Calculated properties

At the classical Monte Carlo in a field (on HSE06's couplings and r2SCAN+U's moments) level, ReCr2O6 (space group P4_2/mnm) shows a peak isothermal entropy change per unit volume in a 5 T field of 58 mJ/(cm³ K) and a peak isothermal entropy change in a 5 T field of 8.4 J/(kg K).